DFT results

| crystal | symmetry | case | theory | remark | result |
|---|---|---|---|---|---|
| LuCuNBr | No. 156 | - | revPBE | - | atomic volume 19.5 Å³/atom |
| MnAl$_2$Te$_4$ | No. 42 | biaxially strained by -2.4% in the (001) plane | DFT (PBE) | - | magnetization M 0.00 Bohr magnetons per atom |
| ordered Cd$_{0.2}$Zn$_{0.8}$S$_{0.6}$Se$_{0.4}$ | No. 160 | - | DFT (PBEsol) | - | lowest optical phonon frequency at Γ (imaginary shown as negative) 33.52 cm⁻¹ |
| Li$_2$FeCoO$_4$ | No. 10 | - | AM05 | doubtful: it includes the strain energy of another functional's geometry | ΔH$_f$ -1.58 eV atom⁻¹ |
| CuAu-ordered InAlAs2 | P-4m2 | - | HSE06 hybrid DFT | - | calculated E$_g$ 1.39 eV |
| ordered Si$_{0.5}$Ge$_{0.5}$ | No. 25 | - | GFN1-xTB (tight binding) | - | bulk modulus K 76 GPa |
| BeLa2P2Te | P-6m2 | - | DFT (PBE) | - | atomic volume 32.2 Å³/atom |
| Ni3Cd3Te4 | Pm | -0.8% biaxial strain in the (010) plane | DFT (PBEsol) | - | electronic DOS in a window of about ±0.2 eV centered on the Fermi energy 0.479 states/eV per atom; energy relative to the unstrained structure 0.715 meV/atom; avg. in-plane stress (+ = tension) -0.643 GPa |